Calculations on monoclinic Hf2Sb3Te in Cm, no. 8 with Meep, on r2SCAN+rVV10 yield an extinction ratio of the wire-grid polarizer at 248 nm of 32.9 dB and a transmittance of the wire-grid polarizer at 248 nm of 48 %.